First-principles data

[r²SCAN] Sc8CoAl2 (Immm): E_f = -0.2 eV atom⁻¹
[r²SCAN+U+rVV10] Ca2MnO3Cl (P4/nmm): E_f = -2.7 eV atom⁻¹
[r²SCAN] YFe2Al (Pmma): E_f = -0.2 eV atom⁻¹
[r²SCAN] HfMnIr2 (P4/mmm): E_f = -0.8 eV atom⁻¹
[r²SCAN] TaNb3V (C2/m): E_f = 0.0 eV atom⁻¹
[r²SCAN+rVV10] Ag2MgAlSe4 (I-4): E_f = -0.7 eV atom⁻¹
[r²SCAN+rVV10] Bi2CuF12 (P-1): E_f = -2.0 eV atom⁻¹
[r²SCAN] Ca2PdScO6 (P21/c): E_f = -2.4 eV atom⁻¹
[r²SCAN] HfAu4Zn3 (P4/mmm): E_f = -0.3 eV atom⁻¹
[r²SCAN+rVV10] InGa2Br8 (C2/m): E_f = -0.9 eV atom⁻¹
[r²SCAN] Zr2Pd2Ag (P4/mbm): E_f = -0.5 eV atom⁻¹
[r²SCAN+rVV10] Tl2CmP2S7 (C2/m): E_f = -0.9 eV atom⁻¹
[r²SCAN] NiRh2Se4 (Fd-3m): E_f = -0.5 eV atom⁻¹
[r²SCAN] TiSiSb (P4/nmm): E_f = -0.5 eV atom⁻¹
[r²SCAN] Sr2MgMoO6 (C2/m): E_f = -2.9 eV atom⁻¹
[r²SCAN] MnPdRhSe4 (Cm): E_f = -0.5 eV atom⁻¹